DFT results

Within r2SCAN+rVV10, Tl₃Ba₂USe₆ in C2/m is found to have an energy above hull of 0.0 meV/atom, a cohesive energy of 4.21 eV/atom, a density of 6.75 g/cm³ and a formation energy with spin-orbit coupling of -1.369 eV/atom.

Within r2SCAN, Y2NiAuAl6 in P4mm is found to have a formation energy of -0.62 eV per atom.